CsAcF4 [P4/mmm] was studied in SevenNet-l3i5 (machine-learned potential), where its shear modulus (Hill average) equals 21.77 GPa, its Young's modulus (Hill average) equals 56.23 GPa, its elastic constant C11 equals 108.1 GPa, its elastic constant C12 equals 16.99 GPa, its elastic constant C13 equals 23.32 GPa and its elastic constant C33 equals 68.34 GPa.

Within DFT-r2SCAN, HfNb2S6 [P-31m] is found to have a density of states within about 0.2 eV of the Fermi level of 0.538 states/eV per atom.